Simulation summary

We ran PET-OMAD-S (machine-learned potential) on K4Li4SeS3 (I4mm) and found that its formation energy per atom is -1.25 eV/atom.
Experimentally, LiNbO3 (R3c) has a formation enthalpy of -1338 kJ/mol. When ferroelectric lithium niobate is calculated with HSE06 hybrid DFT, the formation energy per atom is -2.66 eV/atom.
When triclinic Cu2InSScSe3 (P1, no. 1) is calculated with SevenNet-0 (machine-learned potential), the formation energy per atom is -0.73 eV/atom.
When tetragonal O5SeW2 (I4/mmm, no. 139) is calculated with HSE06 hybrid DFT, the formation energy per atom is -1.49 eV/atom.